Crystal & System & Method & Remark & Result \\
\hline
the gas-phase reaction [GaH2(OMe)]2 → 2 GaH2(OMe) & - & a collision-limit estimate on ωB97M-V//PBE0-D3(BJ) & not checked against measurements & upper bound on log10(k∞/s⁻¹) at 200 °C -1.3; upper bound on log10(k∞/s⁻¹) at 300 °C 2.3; upper bound on log10(k∞/s⁻¹) at 400 °C 4.8 \\
gas-phase reaction Mo(PhEt)(CO)3 → Mo(CO)3 + PhEt & PhEt: ethylbenzene & a collision-limit estimate on ωB97M(2)//PBE0-D3(BJ) & not checked against measurements & upper bound on log10(k∞/s⁻¹) at 200 °C -13.9; upper bound on log10(k∞/s⁻¹) at 300 °C -8.0; upper bound on log10(k∞/s⁻¹) at 400 °C -3.9 \\
gas-phase reaction AsMe2(NiPr2) → AsMe2 + NiPr2 & - & a collision-limit estimate on PBE0-D3(BJ) & not checked against measurements & upper bound on log10(k∞/s⁻¹) at 200 °C -4.1; upper bound on log10(k∞/s⁻¹) at 300 °C 0.1; upper bound on log10(k∞/s⁻¹) at 400 °C 3.0 \\
gas-phase reaction As(NHMe)3 → As(NHMe)2 + NHMe & - & a collision-limit estimate on ωB97M(2)//PBE0-D3(BJ) & not checked against measurements & upper bound on log10(k∞/s⁻¹) at 200 °C -11.0; upper bound on log10(k∞/s⁻¹) at 300 °C -5.7; upper bound on log10(k∞/s⁻¹) at 400 °C -2.0 \\
gas-phase reaction SiCl3(OH) → SiCl3 + OH & - & a collision-limit estimate on PBE0-D3(BJ) & not checked against measurements & upper bound on log10(k∞/s⁻¹) at 200 °C -38.9; upper bound on log10(k∞/s⁻¹) at 300 °C -29.0; upper bound on log10(k∞/s⁻¹) at 400 °C -22.1 \\
gas-phase reaction Si(tBu)4 → Si(tBu)3 + tBu & - & a collision-limit estimate on PBE0-D3(BJ) & not checked against measurements & upper bound on log10(k∞/s⁻¹) at 200 °C -6.3; upper bound on log10(k∞/s⁻¹) at 300 °C -1.3; upper bound on log10(k∞/s⁻¹) at 400 °C 2.1 \\
gas-phase reaction Hf(iPr)(NMe2)3 → Hf(NMe2)3 + iPr & - & a collision-limit estimate on ωB97M-V//PBE0-D3(BJ) & not checked against measurements & upper bound on log10(k∞/s⁻¹) at 200 °C -13.0; upper bound on log10(k∞/s⁻¹) at 300 °C -7.3; upper bound on log10(k∞/s⁻¹) at 400 °C -3.3 \\
the gas-phase reaction MnCl(CO)5 → Mn(CO)5 + Cl & - & a collision-limit estimate on PBE0-D3(BJ) & not checked against measurements & upper bound on log10(k∞/s⁻¹) at 200 °C -15.8; upper bound on log10(k∞/s⁻¹) at 300 °C -10.0; upper bound on log10(k∞/s⁻¹) at 400 °C -6.0 \\
gas-phase reaction Nb(iPr)Cl4 → NbCl4 + iPr & - & a collision-limit estimate on CCSD(T)//PBE0-D3(BJ) & not checked against measurements & upper bound on log10(k∞/s⁻¹) at 200 °C 2.9; upper bound on log10(k∞/s⁻¹) at 300 °C 5.8; upper bound on log10(k∞/s⁻¹) at 400 °C 7.8 \\
gas-phase reaction Zr(nBu)Cl3 → ZrCl3 + nBu & - & a collision-limit estimate on PBE0-D3(BJ) & not checked against measurements & upper bound on log10(k∞/s⁻¹) at 200 °C -10.8; upper bound on log10(k∞/s⁻¹) at 300 °C -5.5; upper bound on log10(k∞/s⁻¹) at 400 °C -1.8 \\
the gas-phase reaction SiH3(NsBu2) → SiH3 + NsBu2 & - & a collision-limit estimate on PBE0-D3(BJ) & not checked against measurements & upper bound on log10(k∞/s⁻¹) at 200 °C -19.0; upper bound on log10(k∞/s⁻¹) at 300 °C -12.3; upper bound on log10(k∞/s⁻¹) at 400 °C -7.7 \\
gas-phase reaction VCl3I → VCl3 + I & - & a collision-limit estimate on r2SCAN-D4//PBE0-D3(BJ) & not checked against measurements & upper bound on log10(k∞/s⁻¹) at 200 °C -5.3; upper bound on log10(k∞/s⁻¹) at 300 °C -1.5; upper bound on log10(k∞/s⁻¹) at 400 °C 1.2 \\
the gas-phase reaction Pt(CO)3(py) → Pt(CO)2(py) + CO & py: pyridine & a collision-limit estimate on PBE0-D3(BJ) & not checked against measurements & upper bound on log10(k∞/s⁻¹) at 200 °C 9.6; upper bound on log10(k∞/s⁻¹) at 300 °C 11.0; upper bound on log10(k∞/s⁻¹) at 400 °C 12.0 \\
gas-phase reaction GaF(OH)2 → GaF(OH) + OH & - & a collision-limit estimate on ωB97M-V//PBE0-D3(BJ) & not checked against measurements & upper bound on log10(k∞/s⁻¹) at 200 °C -27.4; upper bound on log10(k∞/s⁻¹) at 300 °C -19.4; upper bound on log10(k∞/s⁻¹) at 400 °C -13.9 \\
gas-phase reaction Ir(dmae)3 → Ir(dmae)2 + dmae & dmae: 2-dimethylaminoethoxo & a collision-limit estimate on ωB97M-V//PBE0-D3(BJ) & not checked against measurements; the functionals disagree widely & upper bound on log10(k∞/s⁻¹) at 200 °C -2.0; upper bound on log10(k∞/s⁻¹) at 300 °C 2.3; upper bound on log10(k∞/s⁻¹) at 400 °C 5.3 \\
gas-phase reaction Zn(dmamp)2 → Zn(dmamp) + dmamp & dmamp: 1-dimethylamino-2-methyl-2-propoxo & a collision-limit estimate on ωB97M(2)//PBE0-D3(BJ) & not checked against measurements & upper bound on log10(k∞/s⁻¹) at 200 °C -25.3; upper bound on log10(k∞/s⁻¹) at 300 °C -17.0; upper bound on log10(k∞/s⁻¹) at 400 °C -11.2 \\
the gas-phase reaction FeI → Fe + I & - & a collision-limit estimate on PBE0-D3(BJ) & not checked against measurements; a ground state's spin is unsure & upper bound on log10(k∞/s⁻¹) at 200 °C -10.1; upper bound on log10(k∞/s⁻¹) at 300 °C -5.8; upper bound on log10(k∞/s⁻¹) at 400 °C -2.8 \\
gas-phase reaction [Sn(OiPr)4]2 → 2 Sn(OiPr)4 & - & a collision-limit estimate on ωB97M-V//PBE0-D3(BJ) & not checked against measurements & upper bound on log10(k∞/s⁻¹) at 200 °C 4.7; upper bound on log10(k∞/s⁻¹) at 300 °C 7.4; upper bound on log10(k∞/s⁻¹) at 400 °C 9.3 \\
gas-phase reaction CrF → Cr + F & - & a collision-limit estimate on PBE0-D3(BJ) & not checked against measurements & upper bound on log10(k∞/s⁻¹) at 200 °C -36.1; upper bound on log10(k∞/s⁻¹) at 300 °C -27.2; upper bound on log10(k∞/s⁻¹) at 400 °C -20.9 \\
gas-phase reaction ScCl3(OH2) → ScCl3 + H2O & - & a collision-limit estimate on CCSD(T)//PBE0-D3(BJ) & not checked against measurements & upper bound on log10(k∞/s⁻¹) at 200 °C 2.5; upper bound on log10(k∞/s⁻¹) at 300 °C 4.9; upper bound on log10(k∞/s⁻¹) at 400 °C 6.5 \\
the gas-phase reaction Hf(NHtBu)(NMe2)3 → Hf(NMe2)3 + NHtBu & - & a collision-limit estimate on CCSD(T)//PBE0-D3(BJ) & not checked against measurements & upper bound on log10(k∞/s⁻¹) at 200 °C -27.2; upper bound on log10(k∞/s⁻¹) at 300 °C -18.9; upper bound on log10(k∞/s⁻¹) at 400 °C -13.1 \\
gas-phase reaction GaCl2(NEtMe) → GaCl(NEtMe) + Cl & - & a collision-limit estimate on r2SCAN-D4//PBE0-D3(BJ) & not checked against measurements & upper bound on log10(k∞/s⁻¹) at 200 °C -29.0; upper bound on log10(k∞/s⁻¹) at 300 °C -21.0; upper bound on log10(k∞/s⁻¹) at 400 °C -15.4 \\
gas-phase reaction AlMe(NMe2)2 → Al(NMe2)2 + Me & - & a collision-limit estimate on CCSD(T)//PBE0-D3(BJ) & not checked against measurements & upper bound on log10(k∞/s⁻¹) at 200 °C -20.7; upper bound on log10(k∞/s⁻¹) at 300 °C -14.0; upper bound on log10(k∞/s⁻¹) at 400 °C -9.2 \\
gas-phase reaction TaMe2 → TaMe + Me & - & a collision-limit estimate on CCSD(T)//PBE0-D3(BJ) & not checked against measurements; a ground state's spin is unsure & upper bound on log10(k∞/s⁻¹) at 200 °C -15.3; upper bound on log10(k∞/s⁻¹) at 300 °C -9.7; upper bound on log10(k∞/s⁻¹) at 400 °C -5.8 \\
gas-phase reaction Sn(nPr)4 → Sn(nPr)3 + nPr & - & a collision-limit estimate on CCSD(T)//PBE0-D3(BJ) & not checked against measurements & upper bound on log10(k∞/s⁻¹) at 200 °C -9.4; upper bound on log10(k∞/s⁻¹) at 300 °C -4.0; upper bound on log10(k∞/s⁻¹) at 400 °C -0.1 \\
gas-phase reaction GeCl3(NEtMe) → GeCl2(NEtMe) + Cl & - & a collision-limit estimate on ωB97M(2)//PBE0-D3(BJ) & not checked against measurements & upper bound on log10(k∞/s⁻¹) at 200 °C -23.9; upper bound on log10(k∞/s⁻¹) at 300 °C -16.7; upper bound on log10(k∞/s⁻¹) at 400 °C -11.7 \\
gas-phase reaction Ga(NMe2)(OiPr)2 → Ga(NMe2)(OiPr) + OiPr & - & a collision-limit estimate on r2SCAN-D4//PBE0-D3(BJ) & not checked against measurements & upper bound on log10(k∞/s⁻¹) at 200 °C -18.4; upper bound on log10(k∞/s⁻¹) at 300 °C -11.7; upper bound on log10(k∞/s⁻¹) at 400 °C -6.9 \\
gas-phase reaction Pt(C2H4)(CO)3 → Pt(CO)3 + C2H4 & - & a collision-limit estimate on r2SCAN-D4//PBE0-D3(BJ) & not checked against measurements; at the collision or kT/h limit & upper bound on log10(k∞/s⁻¹) at 200 °C 13.0 \\
the gas-phase reaction GeMe3(NSi2H6) → GeMe3 + NSi2H6 & NSi2H6: disilylamido & a collision-limit estimate on ωB97M(2)//PBE0-D3(BJ) & not checked against measurements & upper bound on log10(k∞/s⁻¹) at 200 °C -26.2; upper bound on log10(k∞/s⁻¹) at 300 °C -18.2; upper bound on log10(k∞/s⁻¹) at 400 °C -12.6 \\
gas-phase reaction InH2(OMe) → InH(OMe) + H & - & a collision-limit estimate on ωB97M(2)//PBE0-D3(BJ) & not checked against measurements & upper bound on log10(k∞/s⁻¹) at 200 °C -15.1; upper bound on log10(k∞/s⁻¹) at 300 °C -9.5; upper bound on log10(k∞/s⁻¹) at 400 °C -5.5 \\
gas-phase reaction GaH3(PH3) → GaH3 + PH3 & - & a collision-limit estimate on CCSD(T)//PBE0-D3(BJ) & not checked against measurements & upper bound on log10(k∞/s⁻¹) at 200 °C 11.0; upper bound on log10(k∞/s⁻¹) at 300 °C 11.8; upper bound on log10(k∞/s⁻¹) at 400 °C 12.4 \\
the gas-phase reaction SnMe3F → SnMe3 + F & - & a collision-limit estimate on ωB97M-V//PBE0-D3(BJ) & not checked against measurements & upper bound on log10(k∞/s⁻¹) at 200 °C -40.2; upper bound on log10(k∞/s⁻¹) at 300 °C -30.2; upper bound on log10(k∞/s⁻¹) at 400 °C -23.1 \\